{"compound": "the reaction Rh(acac)(CO)2(g) + 19/6 O3(g) → Rh(s) + 3 CO2(g) + 4 CO(g) + 7/2 H2O(g)", "system": "acac: acetylacetonate", "method": "CCSD(T) with measured sublimation enthalpies", "reaction enthalpy at 298 K [eV]": -23.87}